{"compound": "PtSi", "space_group": "Pnma", "system": "glide by [001] on the (010) slip plane, between atomic planes 1.80 Å apart, axes b < a < c", "method": "DFT-r2SCAN", "slip vector length [Å]": 5.951}
{"compound": "the reaction Si2H6* → 2 SiH3* on Mo/Si-terminated tetragonal MoSi2(110)", "method": "RPBE//rev-vdW-DF2", "remark": "it probably has a faster way to split", "energy of the transition state relative to the gas-phase reactant [eV]": -0.72}
{"compound": "polar orthorhombic HfO2 (space group 29) with a cation-site Ti fraction of 6.25%", "system": "(111) film at -2% biaxial strain, one quasi-random Hf30Ti2O64 cell, single domain, axis 1 the long one and 3 along the polarization as counted from fluorite", "method": "r2SCAN+rVV10", "remark": "not checked against measurements", "elastic constant C44 [GPa]": 100, "elastic constant C55 [GPa]": 108, "elastic constant C66 [GPa]": 150}
{"compound": "adsorbate-free Si(100) with tilted dimers in a p(2×2) arrangement", "system": "band of the antisymmetric C-H stretch of CH3 bonded to N (the higher in wavenumber of 2 such; 2 modes per cell) at the reacting site after the step SiMe3(NMe2) → SiMe3* + NMe2*, 1.2 nm² cell", "method": "rev-vdW-DF2", "remark": "the product may have lower forms", "mean length of the stretching bonds [Å]": 1.102}
{"compound": "SiO2 (amorphous, densified)", "system": "one Cl2 molecule, at one cell's lowest site, centred 2.48 Å from the nearest atom of the undisturbed glass, closest contact Cl to O 2.78 Å", "method": "r2SCAN on r2SCAN+rVV10 geometries", "remark": "not checked against measurements; the glass is a bond-switching model; for the intact gas, which may also react with the glass", "solution energy (from the free gas, negative if bound) [eV]": 0.74}
{"compound": "gas-phase reaction P(iPr)3 → P(iPr)2 + iPr", "method": "ωB97M-V//PBE0-D3(BJ)", "bond dissociation enthalpy at 298 K [kJ/mol]": 279.0, "Gibbs energy of reaction at 298 K and 1 bar [kJ/mol]": 216, "Gibbs energy of reaction at 500 K and 1 bar [kJ/mol]": 174, "Gibbs energy of reaction at 700 K and 1 bar [kJ/mol]": 132}
{"compound": "Li dissolved interstitially in a-SiCN:H with 21% H", "system": "charge 0, mean over cells' lowest sites", "method": "HSE06 on r2SCAN geometries", "remark": "not checked against measurements; the glass is a bond-switching model; the guest binds to a flaw of the glass in some cells; the glass settled further in some cells; charge or spin leaves the guest in some cells", "solution energy (against a free Li atom) [eV]": -2.64}
{"compound": "monoclinic HfO2", "space_group": "P21/c", "system": "interstitial B, net spin 0 μB at charge +3 and 1 μB at charge +2, in a metastable form at charge +3", "method": "DD-r2SCAN", "remark": "one charge is never the lowest (negative U); the host also self-traps holes; such values missed their lab check", "emission width at 0 K (hole capture at charge +2) [eV]": 0.73}